DFT results

ordered K0.25Rb0.75LiTe (P-1) was studied in DFT (r2SCAN), where its total-energy difference E − E(ordered I4mm) equals -0.331 meV per atom.